Computed values

Calculations on trigonal lanthanum gold zinc phosphide (LaAuZnP₂) [P3m1, No. 156] with r2SCAN yield a band centre from the valence band top (filled shells, Zn 3d) of -8.13 eV, an electrons per atom (filled shells, P 3p) of 4.1 and a band centre from the valence band top (filled shells, P 3p) of -3.74 eV. With r²SCAN+U, we obtain for monoclinic barium cobalt fluoride (Ba₄Co₆F₁₉) [C2, No. 5] a mean Bader charge (Ba) of 1.75 e, a mean Bader charge (Co) of 1.41 e and a mean Bader charge (F) of -0.81 e. With r²SCAN+rVV10 shifted to the HSE06 gap, we obtain for Al2Sn2Se5 [C2/m] a refractive index at 589 nm (at 47° from c) of 2.86, a refractive index at 589 nm (at 19° from a) of 3.87 and a refractive index at 589 nm (along b) of 4.04. With r²SCAN+U, we obtain for rhombohedral chromium vanadium oxide (CrVO₃) [R3c, No. 161] a bulk modulus of 229 GPa. Calculations on orthorhombic Ba-Zn-Sn compound Ba₂ZnSn₃ [Pmm2, No. 25] with r2SCAN yield a resistivity times mean free path along worst axis of 56.8 ×10⁻¹⁶ Ω m². With r2SCAN, we obtain for orthorhombic Mo₃ZrB₂C₂ [Amm2, No. 38] (remark: metallic, and in good metals electrons carry most of the heat) a bulk over shear modulus of 1.57, a longitudinal sound speed of 8.19 km/s, a transverse sound speed of 4.81 km/s, a mean sound speed of 5.33 km/s, a Debye temperature of 713 K and a minimum lattice thermal conductivity of 2.0 W/(m K). Calculations on cubic La-Y-In compound LaYIn₂ [Fm3̄m, No. 225] with r2SCAN yield a plasma frequency of 3.65 eV, a rms Fermi velocity of 5.60 ×10⁵ m/s and a resistivity times mean free path of 23.7 ×10⁻¹⁶ Ω m². Calculations on monoclinic lithium chromium osmium oxide (Li₄CrOsO₆) [C2, No. 5] with r2SCAN yield a mean spins with what they induce (Cr) of 2.84 μB and a mean spins with what they induce (Os) of 2.81 μB.